Calculated properties

| Crystal | Symmetry | Functional | Remark | Result |
|---|---|---|---|---|
| tetragonal TiMoIr6 | P4/mmm | r2SCAN | - | average atomic basin volume of titanium from Bader analysis 8.4 Å^3; average atomic basin volume of molybdenum from Bader analysis 11.4 Å^3; average atomic basin volume of iridium from Bader analysis 15.8 Å^3 |
| trigonal RbAgCeF6 | P312 | r2SCAN | - | B/G ratio 3.84; longitudinal sound velocity v_L 2.66 km s⁻¹; transverse sound velocity 1.17 km s⁻¹; v_m 1.32 km s⁻¹; Debye temperature θ_D 141 K; κ_ph,min 0.36 W/mK |
| triclinic C26H36N2O6P2 | P-1 | r²SCAN+rVV10 | - | energy separation ΔE to the next valence band 0.31 eV |
| Cu2SiSe4 | I-42m | r2SCAN | metallic, and in good metals electrons carry most of the heat | B/G ratio 3.20; longitudinal sound velocity v_L 3.40 km s⁻¹; transverse sound velocity 1.59 km s⁻¹; v_m 1.79 km s⁻¹; Debye temperature θ_D 190 K; κ_ph,min 0.47 W/mK |